{"formula": "reaction 5 MoCl5(g) + 3 SiCl4(g) + 37/2 H2(g) → Mo5Si3(s) + 37 HCl(g)", "xc": "ωB97M-V with measured sublimation enthalpies and rev-vdW-DF2's formation energy of the solid", "remark": "this method missed its lab check", "Δ_rH(298 K) [eV]": 0.47}
{"formula": "the reaction Ru(C6H6)(chd)(g) + 12 NH3(g) → Ru(s) + 12 HCN(g) + 19 H2(g)", "case": "chd: 1,3-cyclohexadiene", "xc": "ωB97M(2) with measured sublimation enthalpies", "remark": "the same calculation in ωB97M-V missed its lab check", "Δ_rH(298 K) [eV]": 20.46}
{"formula": "reaction Ni(iPr-amd)2(g) + 2 SiH4(g) → NiSi2(s) + 2 CH3CH(CH3)NCHCH3(g) + 2 CH3CN(g) + C2H2(g) + 6 H2(g)", "case": "iPr-amd: N,N'-diisopropylacetamidinate", "xc": "ωB97M-V with measured sublimation enthalpies and rev-vdW-DF2's formation energy of the solid", "remark": "this method missed its lab check", "Δ_rH(298 K) [eV]": 3.04}
{"formula": "net deposition reaction TiF4(g) + 16/3 SiH4(g) = TiSi2(s) + 1/3 SiHF3(g) + 3 SiH3F(g) + 6 H2(g)", "xc": "CCSD(T) with measured sublimation enthalpies and rev-vdW-DF2's formation energy of the solid", "Δ_rH(298 K) [eV]": -2.03}
{"formula": "reaction 7 Al(CH3CH(CH2)CH3)3(g) + RuF5(g) → RuAl2(s) + 5 Al(CH3CH(CH2)CH3)2F(g) + 11 CH3C(CH2)CH3(g) + 11/2 H2(g)", "xc": "CCSD(T) with measured sublimation enthalpies and rev-vdW-DF2's formation energy of the solid", "Δ_rH(298 K) [eV]": -8.39}
{"formula": "the reaction WOF4(g) + 3/2 N2H4(g) → W(s) + 3/2 N2(g) + H2O(g) + 4 HF(g)", "xc": "CCSD(T) with measured sublimation enthalpies", "Δ_rH(298 K) [eV]": -0.02}
{"formula": "reaction Ti(CH3)2Cp2(g) + 1/3 Si3H8(g) → TiSi(s) + 16/7 CpH(g) + 4/3 H2(g) + 4/7 CH4(g)", "xc": "CCSD(T) with measured sublimation enthalpies and rev-vdW-DF2's formation energy of the solid", "Δ_rH(298 K) [eV]": 0.41}
{"formula": "reaction Co(acac)2(g) + 1/2 chd(g) → Co(s) + 9/2 C2H4(g) + 4 CO(g)", "case": "acac: acetylacetonate, chd: 1,3-cyclohexadiene", "xc": "ωB97M-V with measured sublimation enthalpies", "remark": "this method missed its lab check", "Δ_rH(298 K) [eV]": 5.29}
{"formula": "reaction Ni(CH2CHCH2)Cp(g) + 2 SiH3Cl(g) → NiSi(s) + CpH(g) + CH3CHCH2(g) + SiCl2(g) + 2 H2(g)", "xc": "CCSD(T) with measured sublimation enthalpies and rev-vdW-DF2's formation energy of the solid", "Δ_rH(298 K) [eV]": -0.32}
{"formula": "reaction 5 Ti(CH3)2Cp2(g) + 3 SiH3CH3(g) → Ti5Si3(s) + 10 CpH(g) + 13/2 C2H4(g) + 6 H2(g)", "xc": "ωB97M-V with measured sublimation enthalpies and rev-vdW-DF2's formation energy of the solid", "remark": "this method missed its lab check", "Δ_rH(298 K) [eV]": 7.56}
{"formula": "the reaction Cu(hfac)(cod)(g) + 11/2 O3(g) → Cu(s) + cod(g) + 5/4 CF4(g) + 15/4 CO2(g) + 11/2 O2(g) + HF(g)", "case": "cod: 1,5-cyclooctadiene, hfac: hexafluoroacetylacetonate", "xc": "ωB97M(2) with measured sublimation enthalpies", "remark": "the same calculation in ωB97M-V missed its lab check", "Δ_rH(298 K) [eV]": -23.17}
{"formula": "reaction Ni(EtCp)2(g) + 5 CH3CH2OH(g) → Ni(s) + 5 CH3CHO(g) + 7 C2H4(g)", "xc": "ωB97M-V with measured sublimation enthalpies", "remark": "this method missed its lab check", "Δ_rH(298 K) [eV]": 5.19}
{"formula": "reaction Mo(CH2CHCH2)Cp(CO)2(g) + 7 N2H4(g) → Mo(s) + CH3CHCH2(g) + 5 HCN(g) + 2 CO(g) + 9 NH3(g)", "xc": "ωB97M(2) with measured sublimation enthalpies", "remark": "the same calculation in ωB97M-V missed its lab check", "Δ_rH(298 K) [eV]": -4.59}
{"formula": "reaction Ni(CH2CHCH2)2(g) + 3 [Al(CH3)2Cl]2(g) → NiAl(s) + 2 Al(CH2CHCH2)(CH3)2(g) + 3 Al(CH3)Cl2(g) + 5 CH3(g)", "xc": "ωB97M-V with measured sublimation enthalpies and rev-vdW-DF2's formation energy of the solid", "remark": "this method missed its lab check", "Δ_rH(298 K) [eV]": 10.59}
{"formula": "the reaction Ir(acac)3(g) + 3/4 B2H6(g) → Ir(s) + 3/2 BH2OC(CH3)(CHC(CH3)(O))(g) + 3 C2H4(g) + 3/2 CO2(g)", "case": "acac: acetylacetonate", "xc": "ωB97M(2) with measured sublimation enthalpies", "remark": "the same calculation in ωB97M-V missed its lab check", "Δ_rH(298 K) [eV]": -0.08}
{"formula": "the reaction WF6(g) + 7/2 SiH4(g) → WSi2(s) + 3/2 SiF4(g) + 7 H2(g)", "xc": "CCSD(T) with measured sublimation enthalpies and rev-vdW-DF2's formation energy of the solid", "Δ_rH(298 K) [eV]": -8.02}
{"formula": "reaction Sc(Me-amd)3(g) + 13/2 Si2Cl6(g) → ScSi(s) + 12 SiCl2(g) + 3 C2H2(g) + 6 HCN(g) + 15 HCl(g)", "case": "Me-amd: N,N'-dimethylacetamidinate", "xc": "ωB97M(2) with measured sublimation enthalpies and rev-vdW-DF2's formation energy of the solid", "remark": "the same calculation in ωB97M-V missed its lab check", "Δ_rH(298 K) [eV]": 46.83}
{"formula": "reaction 6 Al(N(CH3)2)3(g) + 1/2 [ScI3]2(g) → Al3Sc(s) + 3 AlI(g) + 18 CH3NCH2(g) + 9 H2(g)", "xc": "CCSD(T) with measured sublimation enthalpies and rev-vdW-DF2's formation energy of the solid", "Δ_rH(298 K) [eV]": 29.38}